Calculated properties

## PbSc3Te6 (10-14) surface (space group R-3)
DFT (r2SCAN) results
specific surface energy: 0.27 J/m^2

## L21 AgAuZn2 (110) surface
DFT (r2SCAN) results
specific surface energy: 0.95 J/m^2

## B2O3 (110) surface (space group Imm2)
DFT (r2SCAN) results
specific surface energy: 0.56 J/m^2
measured: B2O3 (phase not stated): mean surface energy = 0.096 J/m² (solid)

## Tc5BeSi2 (111) surface (space group I4/mcm)
DFT (r2SCAN) results
specific surface energy: 2.71 J/m^2

## HfTi2Nb6Mo (space group R-3m), (10-17) surface
DFT (r2SCAN) results
specific surface energy: 2.18 J/m^2

## ZnBe2O3 (space group Cmc21), (110) surface
DFT (r2SCAN) results
specific surface energy: 1.40 J/m^2

## Zn3BeSe4 (310) surface (space group P-43m)
r2SCAN+rVV10 results
specific surface energy: 0.78 J/m^2

## AlCr2Te4 (space group Fd-3m), (100) surface
DFT (r2SCAN) results
specific surface energy: 0.45 J/m^2

## MoReSi2 (10-11) surface (space group P-6m2)
DFT (r2SCAN) results
specific surface energy: 2.66 J/m^2

## Cs2HgPdF6 (210) surface (space group Fm-3m)
DFT (r2SCAN) results
specific surface energy: 0.40 J/m^2

## Ir4Si5 (10-1) surface (space group P21/m)
DFT (r2SCAN) results
specific surface energy: 1.87 J/m^2

## CsAlSeS (130) surface (space group P21/c)
DFT (r2SCAN) results
specific surface energy: 0.18 J/m^2

## CaMgSn2O6 (10-17) surface (space group R3)
DFT (r2SCAN) results
specific surface energy: 1.15 J/m^2

## BaSrF (space group P4/nmm), (001) surface
DFT (r2SCAN) results
specific surface energy: 0.39 J/m^2

## Cs2PbGe (space group I41cd), (110) surface
DFT (r2SCAN) results
specific surface energy: 0.22 J/m^2

## V2Mn5Co2Al3 (0001) surface (space group P-3m1)
DFT (r2SCAN) results
specific surface energy: 2.32 J/m^2

## Ag2Mg5Cd3I18 (space group C2), (20-1) surface
r2SCAN+rVV10 results
remark: perhaps lowered by a distortion
specific surface energy: 0.19 J/m^2

## Rb2Se2O7 (100) surface (space group C2/c)
DFT (r2SCAN) results
specific surface energy: 0.15 J/m^2

## TlBa6Zr6SbO21 (space group R-3), (10-11) surface
DFT (r2SCAN) results
specific surface energy: 1.41 J/m^2

## Al2BiSb (102) surface (space group I-42d)
r2SCAN+rVV10 results
specific surface energy: 0.67 J/m^2

## Na4CdTl3 (space group P-4m2), (100) surface
DFT (r2SCAN) results
specific surface energy: 0.42 J/m^2

## HfWRe2N6 (131) surface (space group Amm2)
DFT (r2SCAN) results
specific surface energy: 2.53 J/m^2

## MgZnO2 (space group P-4m2), (100) surface
DFT (r2SCAN) results
specific surface energy: 1.36 J/m^2

## AgAlSnSe4 (101) surface (space group I-4)
r2SCAN+rVV10 results
specific surface energy: 0.56 J/m^2